Calculated properties

At the r2SCAN level, Zr$_{2}$CuAl$_{3}$ (P6$_{3}$/mmc) shows a net magnetic moment of 0.2 μB/atom.

At the r2SCAN level, KZr$_{2}$F$_{8}$ (C2/m) shows a resistivity times mean free path along worst axis of 522 ×10⁻¹⁶ Ω m² and a spin polarisation of current of 100 %.

According to r2SCAN+rVV10, C$_{17}$H$_{16}$Br$_{2}$N$_{2}$ (P2$_{1}$) has a formation energy of 0.0 eV/atom.

At the r2SCAN level, SrPd$_{5}$In$_{7}$ (Imm2) shows a states at the Fermi level of 0.44 per eV per atom.